First-principles data

At the r2SCAN+rVV10 level, a neutral vacancy on the Ag sublattice (site 2 of 4) in monoclinic Ag<sub>5</sub>Cu<sub>3</sub> in Cm, no. 8 (Cu-rich environment, 32 atoms per supercell) shows an E<sub>f</sub> of 1.2 eV. According to HSE06, a neutral Cl-on-As antisite in Ca3AsClBr2 in P4/mmm (28-atom cell, from the pure elements) (remark: doubtful: it includes the strain energy of another functional's geometry) has an E<sub>f</sub> of 1.8 eV. According to r2SCAN+rVV10+SOC, orthorhombic CaIn<sub>4</sub>Rh in Pmma, no. 51 has a density of electronic states g(E) within roughly 0.4 eV on either side of the Fermi level of 0.255 states/eV per atom. According to r2SCAN, orthorhombic CuRbS<sub>2</sub>Zn in Cmme, no. 67 has an enthalpy of formation of -0.9 eV per atom.